Simulation summary

(1 1 1) L12 TiAl3 surface, 9.1 Å thick layer by r2SCAN => specific surface energy 1.10 J m-2
RbKH2I4 in No. 97 by r2SCAN => m_e* 0.75 m0
Rb2LiInF6 in No. 225, Sr_Rb, sublattice concentration 1/8 by r2SCAN => cell parameter a 8.383 Å, average distance from the dopant site to its 12 nearest neighbors 2.786 Å, ΔV/V (per-atom volumes) 0.074 %
TiV2Si6 in C222, (001) surface, 6.4 Å film by r2SCAN => near-Fermi-level density of states (DOS, window half-width ≈ 0.2 eV) 0.361 states/eV per atom, degree of spin polarisation around E_F -2.96 %, max. atomic spin moment m_s 1.476 Bohr magnetons